Simulation summary

Formula  Case  Method  Average bond length of Lu [Å]
wurtzite GaN with Lu on 33.3% of the cation sites  (0001) film at +1% biaxial strain, one quasi-random Ga32Lu16N48 cell  r²SCAN+rVV10  2.178